{"compound": "CH3Cl* → CH3* + Cl* on Si-terminated TiSi(210) (b < c < a)", "method": "rev-vdW-DF2", "d_TS(C-Cl), breaking bond [angstrom]": 2.46, "absolute value of the transition-state imaginary frequency, frozen slab [cm^-1]": 333, "transition-state net Bader charge of the adsorbate [e]": -0.43, "zero-point energy contribution to the forward activation barrier [eV]": -0.10}